DFT results

We ran r2SCAN+rVV10 on the (111) surface of C10H8O6Zn [C2/c] (ending in H (out of HC2) over H (out of H2C2), HC (out of ZnHCO3), H, H, HO, C, ZnO3 (out of ZnHCO3), HC2 (out of H2C2), 2 C (out of HC2) and HO2) and found that its surface energy γ is 0.25 J/m^2.